Within r2SCAN+rVV10, a C atom (in C2H3O2; bonded to 2 O and C) of the adsorbed product of the step OH* + AcOH → OAc* + H2O on hydroxylated bixbyite In2O3(111), with 3.4 bridging OH per nm² (coverage 0.56 per nm²) (remark: the product may have lower forms) is found to have a distance from C to its nearest bonded O neighbour of 1.25 Å, a longest C–O bond length of 1.27 Å, a bonded C–C distance of 1.51 Å and a z − z(top heavy atom of the adsorbate-free surface) of 1.2 Å.